1. B at the coincidence interface of Rh(111) with Si-terminated 3C-SiC(111), one solute atom per 0.75 nm², matched at 4:3 surface cells, rotated by 30°, SiC strained by 0.7% and 0.7%: r²SCAN (remark: not checked against measurements; an idealized interface, with no sites tried inside the SiC) segregation energy at the most stable site, relative to an interstitial site in bulk Rh (negative = favorable segregation) -0.31 eV
2. C at the coincidence interface of Rh(111) with Ta-terminated WC-type TaN(0001), most stable interstitial site, one solute atom per 1.00 nm², matched at 16:13 surface cells, rotated by 13.9°, TaN strained by 1.5% and 1.5%: r²SCAN (remark: not checked against measurements; an idealized interface, with no sites tried inside the TaN) E_seg relative to an interstitial site in bulk Rh (negative if bound) -0.78 eV